V3W5 [No. 229], W-site Zr (next to 8 W), 1-in-20 replacement / r2SCAN meta-GGA / substitution energy 1.7 eV
(010)-oriented Sr2GdO4 surface [No. 55], 10.0 Å slab / HSE06 hybrid DFT / highest spin magnetic moment among all atomic sites 6.818 μ_B
chalcopyrite CuAlSe2, Al-site Ag, 1-in-8 replacement / r2SCAN meta-GGA (remark: doubtful: the moment doesn't fit the electron count, so bands are partly filled on this k-mesh) / total magnetization of the cell 0.593 μ_B / highest spin magnetic moment among all atomic sites 0.038 μ_B
(101)-oriented Ca4InSb surface [No. 123], 4.3 Å slab / DFT (PBEsol) / surface formation energy 0.5 J/m2